First-principles data

According to r2SCAN, the (001) facet of BaGeO$_3$ (barium germanate) in P2$_1$2$_1$2$_1$, orthorhombic (top layer O, then Ba) has a surface formation energy of 0.42 J m-2.

According to r2SCAN, the (100) surface of Bi2MgO6 in P42/mnm (ending in 3 O over Bi2Mg) has a surface formation energy of 1.15 J m-2.

At the r2SCAN level, the (103) surface of NdNi2Si2 in I4/mmm (ending in Ni over Si) shows a surface formation energy of 1.44 J m-2.

At the r2SCAN level, the (100) surface of cubic Laves phase PuNi2 in Fd-3m (ending in half a plane of Ni over Pu) shows a surface formation energy of 1.69 J m-2.